{"formula": "AgCrP2S6", "sg": "P2/c", "case": "sheet, 1 layer", "xc": "HSE", "remark": "not the ground state; doubtful", "direction-averaged hole mass m_h (harmonic mean) [m_e]": 2.024}
{"formula": "GaIn2N3", "sg": "Imm2", "xc": "SOGGA11", "remark": "doubtful: the gap is so narrow that the bands may be inverted", "direction-averaged hole mass m_h (harmonic mean) [m_e]": 0.122}
{"formula": "Mg4Zr3TiO12", "sg": "P-1", "xc": "GGA-PBEsol", "direction-averaged hole mass m_h (harmonic mean) [m_e]": 0.856, "Voigt–Reuss–Hill shear modulus [GPa]": 91.45, "E_Hill [GPa]": 233.7, "largest normal-mode wavenumber at the simulation cell's Brillouin-zone center [cm⁻¹]": 748.8, "ν_H": 0.278, "longitudinal sound velocity v_l (polycrystalline) [km/s]": 8.020}
{"formula": "GeC7", "sg": "Cm", "xc": "DFT-LDA", "direction-averaged hole mass m_h (harmonic mean) [m_e]": 0.567, "enthalpy of mixing ΔH_mix with respect to pure P63/mmc germanium and P63/mmc carbon [meV/atom]": 693.1}